When amorphous Ta57Bi43 oxide is calculated with r2SCAN+rVV10 (remark: a learned potential made the glass; this method failed its lab check; its conductivities tend to be low), the thermal conductivity (Allen-Feldman, 300 K) is 0.612 W/m-K and the heat diffusivity at room temperature is 0.282 mm²/s.

We ran r2SCAN+rVV10 on amorphous Si56H34C10 at 2.097 g/cm³ (remark: a learned potential made the glass; the alloy has partly unmixed; this method failed its lab check; its conductivities tend to be low) and found that its thermal conductivity (Allen-Feldman, 300 K) is 0.574 W/m-K and its heat diffusivity at room temperature is 0.317 mm²/s.

When a-Ag₀.₂₁Ge₀.₄₄Te₀.₃₅ is calculated with r2SCAN+rVV10 (remark: a learned potential made the glass; this method failed its lab check; its conductivities tend to be low), the thermal conductivity (Allen-Feldman, 300 K) is 0.196 W/m-K and the heat diffusivity at room temperature is 0.129 mm²/s.

When a-Ta₀.₈₉Sc₀.₁₁O₂.₃₉ is calculated with r2SCAN+rVV10 (remark: a learned potential made the glass; this method failed its lab check; its conductivities tend to be low), the thermal conductivity (Allen-Feldman, 300 K) is 0.671 W/m-K and the heat diffusivity at room temperature is 0.302 mm²/s.